crystal, case, method, remark, energy released on adsorbing a free atom from vacuum (positive if exothermic) [eV]
single Ni adatom on H-terminated Si(111) (one H per surface Si atom), including any reaction with the surface, GGA-PBEsol, "the same calculation in r2SCAN+rVV10 missed its lab check; an atom lies within the surface; it reacts with the surface, and a lower structure may well be missing", 4.91
single Ru adatom on α-cristobalite SiO2(101) with 4.9 NH2 per nm², unreacted with the surface, r2SCAN+rVV10, "this method missed its lab check; may include a change of the surface itself; an atom lies within the surface; the surface is metastable, as it has a lower form", 1.83